LAK run on LuScSi (space group I4/mmm), -3% biaxial strain in the (001) plane finished: electronic DOS in a window of about ±0.2 eV centered on the Fermi energy = 0.953 states/eV per atom
r2SCAN+D3(BJ) run on Ta2ReS2Se4 (space group P3m1) finished: density = 8.010 g cm⁻³, average nearest-neighbour interatomic distance = 2.522 Å, lattice parameter a = 3.387 Å, c lattice constant = 19.37 Å, average distance from the Re site to its 6 nearest neighbors = 2.413 Å